Calculated properties

Formula & Symmetry & System & Theory & Remark & Result \\
\hline
H at the coincidence interface of Cu(111) with Ta-terminated rock-salt TaN(111) & - & one solute atom per 0.72 nm², matched at 13:9 surface cells, rotated by 13.9°, TaN strained by -2.3% and -2.3% & DFT-PBEsol & the same calculation in r2SCAN missed its lab check; an idealized interface, with no sites tried inside the TaN; the partner has distorted; the conductor would break within itself first & solute-induced change in the work of separation per solute atom in the Rice-Wang model, solute on the TaN side after fracture (negative = embrittling) -1.14 eV \\
gaseous OsOCl4 & - & name: tetrachlorooxoosmium & ωB97X-D3(BJ) & - & Os partial atomic charge (Hirshfeld) 0.55 e; O partial atomic charge (Hirshfeld) -0.10 e; Hirshfeld charge per Cl atom -0.11 e \\
gaseous CH2BrI⁻ & - & doublet, in loosely held pieces, anion of: bromoiodomethane & ωB97X-D3(BJ) & - & Hirshfeld spin density on Br 0.16; Hirshfeld spin density on I 0.01 \\
InGaZnO4 (amorphous) & - & O atom (neighbours Ga at 1.89 Å (which has 4 O), Zn at 2.06 Å (4 O), Zn at 2.08 Å (3 O), In at 2.17 Å (5 O); 2.83 Å from the defect) at interstitial H (charge -1; as H on metal; nearest metals Zn at 1.6 Å, Zn at 1.7 Å, Zn at 3.0 Å, Ga at 3.1 Å and Zn at 3.2 Å) & LAK on r²SCAN geometries & such values missed their lab check; a learned potential made the glass; usually not the lowest form at this charge & C_Q(¹⁷O) 2.50 MHz; asymmetry parameter η of the electric field gradient tensor 0.51 \\
CH2C adsorbed on Si-terminated Mo3Si(110) & - & - & rev-vdW-DF2 & - & net adsorbate charge (Bader partitioning of the electron density) -1.24 e; adsorbate-induced work function change, one adsorbate per 1.35 nm² -0.05 eV; upper end of the adsorbate's harmonic vibrational spectrum 3057 cm⁻¹ \\
Si2N2O & Cmc21 & Ti on Si's site, charge -2, spin 1, about C1 symmetry, nucleus: Si with 1 O at 1.64 Å and 3 N at 1.64 to 1.75 Å, 3.31 Å from the atom with the most spin & hybrid DFT (HSE06) & this charge is never the stable one; the ground state is unsure; the isotropic part lacks core polarization & ²⁹Si principal hyperfine coupling constant (smallest in magnitude) -23.6 MHz; intermediate-magnitude principal value of the ²⁹Si hyperfine tensor -24.5 MHz; largest-magnitude principal component of A(²⁹Si) -26.6 MHz \\
Co(CO) adsorbed on Co(0001) & - & - & r²SCAN+rVV10//rev-vdW-DF2 & the same calculation in rev-vdW-DF2 missed its lab check & ΔE_f [Co(s), CH4(g), H2O(g), H2(g) reference] 2.40 eV \\
C* on Si-precovered, Co/Si-terminated CoSi(100) (15.4 Si*/nm²) & - & supercell area of 1.17 nm² & rev-vdW-DF2 & the surface itself rearranges & net adsorbate charge (Bader partitioning of the electron density) -2.63 e; change in work function due to adsorption -0.04 eV; upper end of the adsorbate's harmonic vibrational spectrum 781 cm⁻¹ \\